We ran ωB97M-V/C-PCM//B3LYP-D4 on the reaction of H₃PO₄ with the titanium silicate model compound Ti(OH)₃-OSi(OH)₃ to break the Ti–O bond under aqueous conditions (3 additional explicit water molecules, 1 M etchant, pathway in which the metal first binds the incoming group) (remark: this method missed its lab check; the metal has fewer neighbors than in many solids, so may react far more easily than its film; the metal may hold too few waters; ωB97M-V's barriers on metals are below measured ones; forms with a further bridge, which can be much lower, were left out) and found that its free energy of activation ΔG_act (25 °C, max. rise from reactants or any prior minimum, even off-path) is 52.8 kJ/mol and its base-10 logarithm of the per-bond Eyring rate in s⁻¹ at 25 °C and an etchant concentration of 1 mol L⁻¹ is 3.5.